{"compound": "bare W(110) surface", "system": "band of the skeletal bend at Si bonded to three C and three W (mixed with the W-C stretch of CH3 bonded to Si and W; symmetric W-Si stretch of Si bonded to three C and three W; one mode per cell) at the reacting site after the step SiMe3(NMe2) → SiMe3* + NMe2*, in-plane cell area of 1.1 nm²", "method": "rev-vdW-DF2", "remark": "not checked against measurements; the product may have lower forms", "per-cell infrared absorption intensity for light polarized normal to the surface [km/mol]": 4.6}
{"compound": "Ru(0001) surface with a (2×2) overlayer of O in hcp hollows at 0.25 ML coverage", "system": "band of the Ru-O stretch of O bonded to Ru and W (one mode per cell) at the reacting site after the step WF6 → WF5* + F*, in-plane cell area of 1.0 nm²", "method": "r2SCAN+rVV10", "remark": "not checked against measurements; the product may have lower forms", "per-cell infrared absorption intensity for light polarized normal to the surface [km/mol]": 3.5}
{"compound": "clean Si(001)-2×1", "system": "band of the scissor of GeH2 bonded to Ge (mixed with the scissor of GeH2 bonded to two Ge; one mode per cell) at the reacting site after the step Ge2H6(g) → Ge2H5* + H* (at the two atoms of one dimer (bare Ge and bare Ge)), 2.4 nm² cell", "method": "DFT-PBEsol", "remark": "not checked against measurements; the product may have lower forms; rough, from few k-points", "sum of the two in-plane components of the infrared intensity per cell [km/mol]": 210}
{"compound": "NH2/NH-terminated amorphous Si3N4 (4.3 NH2/nm², 4.3 NH/nm²)", "system": "band of the antisymmetric N-H stretch of hydrogen-bonded NH2 bonded to Si (one mode per cell) at the reacting site before the step N-H* + Hf(NMe2)4 → N-Hf(NMe2)3* + HNMe2, in-plane cell area of 1.2 nm²", "method": "rev-vdW-DF2", "remark": "not checked against measurements; one small patch, and a learned potential made the glass", "per-cell infrared absorption intensity for light polarized normal to the surface [km/mol]": 0.9}